Computed values

Q: What does LC-ωPBE-D3(BJ)/SMD//B3LYP-D4 with no outer waters give for [Sr(H2O)9]^2+ + NH3 <=> [Sr(NH3)(H2O)8]^2+ + H2O (aqueous) (remark: the same calculation in ωB97M-V/SMD missed its lab check; the method's mean absolute error on like measurements is 8.8 log units)?
A: The log₁₀ K_bind (25 °C) is -0.6.